Computed values

Q: What does LDA give for Sn at the In position in InGaAl2O6 [No. 8] (on 1 of 4 sublattice sites) (remark: doubtful: it includes the strain energy of another functional's geometry)?
A: The ΔE_sub is 1.54 eV.

Q: What does PET-OMat-S (machine-learned potential) give for Sb substituting for Sn (site 1 of 2) in Sn2Si3Ge5 [Cm] (1 in 6)?
A: The ΔE_sub is 0.35 eV.

Task: estimate the PBEsol result for Se at the As position in In5GaN4As2 [No. 157] (on 1 of 6 sublattice sites) (remark: doubtful).
Answer: ΔE_sub -0.76 eV

Task: estimate the PW91 result for Ge substituting for As in GaAlAsSb [R3m] (under +2% of biaxial strain in the (0001) plane (on the ordered crystal's own axes), 1 in 7).
Answer: ΔE_sub 1.19 eV

Task: estimate the MACE-MPA-0 (machine-learned potential) result for Co at the Cu position in CuAl5 [No. 65] (on 1 of 6 sublattice sites).
Answer: ΔE_sub -0.64 eV

Task: estimate the PBEsol result for In at the Cd position (next to 1 F and 3 O) in LiCd5O3F5 [No. 160] (on 1 of 10 sublattice sites).
Answer: ΔE_sub -0.95 eV

Task: estimate the MACE-MPA-0 (machine-learned potential) result for P at the S position (next to 3 Cd and 1 Hg) in Cd2HgS2Te [No. 156] (on 1 of 8 sublattice sites).
Answer: ΔE_sub 1.08 eV

Task: estimate the AM05 result for In at the Zn position in MgZn2Te3 [No. 44] (on 1 of 10 sublattice sites) (remark: doubtful: it includes the strain energy of another functional's geometry).
Answer: ΔE_sub 1.04 eV

Task: estimate the r2SCAN+rVV10 result for Sb substituting for Sn (site 1 of 2) in Sn3GeO8 [C2/m] (1 in 12).
Answer: ΔE_sub 1.87 eV

Task: estimate the PBEsol result for a substitutional Zn atom in Co [No. 225] (on 1 of 27 sublattice sites).
Answer: ΔE_sub -0.09 eV

Q: What does PBEsol give for Sb at the Te position in PbCdSeTe [No. 160] (biaxially strained by +3% in the ordered crystal's own (0001) plane, 1 out of 7)?
A: The ΔE_sub is 1.14 eV.

Q: What does PET-MAD-S 1.6 (machine-learned potential) give for As at the Se position (next to 2 Sn and 1 Ti) in TiSn3S6Se2 [No. 8] (on 1 of 4 sublattice sites)?
A: The ΔE_sub is 2.04 eV.

Q: What does MACE-MPA-0 (machine-learned potential) give for Ni at the Ru position in TaRuCo2 [No. 123] (on 1 of 8 sublattice sites)?
A: The ΔE_sub is -0.32 eV.

Task: estimate the PBE result for Br at the S position in AuCu3OS [No. 160] (on 1 of 4 sublattice sites).
Answer: ΔE_sub 1.21 eV

Task: estimate the r2SCAN result for As at the S position (site 2 of 4) in W3MoS4Te4 [No. 6] (on 1 of 8 sublattice sites) (remark: doubtful: it includes the strain energy of another functional's geometry).
Answer: ΔE_sub 1.45 eV

Q: What does PBEsol give for Ga substituting for Ge in GeSi3 [Pmc21] (1 in 8)?
A: The ΔE_sub is 0.45 eV.

Task: estimate the r2SCAN result for Sn at the Si position in PdSi [No. 198] (on 1 of 16 sublattice sites).
Answer: ΔE_sub 0.24 eV

Q: What does optB88-vdW give for Pb at the Sb position in Ge2SbGaTe5 [No. 156] (on 1 of 4 sublattice sites) (remark: doubtful: it includes the strain energy of another functional's geometry)?
A: The ΔE_sub is -0.35 eV.

Task: estimate the SevenNet-l3i5 (machine-learned potential) result for N substituting for O (site 2 of 4) in MgAl2O4 [R3m] (1 in 16).
Answer: ΔE_sub 6.10 eV

Task: estimate the PBEsol result for In at the Mg position in MgZnSi2O6 [No. 146] (on 1 of 4 sublattice sites).
Answer: ΔE_sub 5.74 eV

Task: estimate the PBEsol result for Se at the As position (site 3 of 4) in GaAl5As6 [No. 25] (on 1 of 24 sublattice sites) (remark: doubtful).
Answer: ΔE_sub 0.23 eV

Task: estimate the PBE+D3(BJ) result for Pb at the Bi position (site 1 of 3) in Bi3SbSe3Te3 [No. 1] (on 1 of 9 sublattice sites) (remark: doubtful).
Answer: ΔE_sub 0.13 eV

Q: What does MACE-MPA-0 (machine-learned potential) give for C at the As position (site 1 of 2) in Ga2PAs [No. 160] (on 1 of 8 sublattice sites)?
A: The ΔE_sub is 2.34 eV.

Task: estimate the LAK result for Ge at the P position in Na4HgP2 [No. 166] (on 1 of 8 sublattice sites) (remark: doubtful: it includes the strain energy of another functional's geometry).
Answer: ΔE_sub 1.90 eV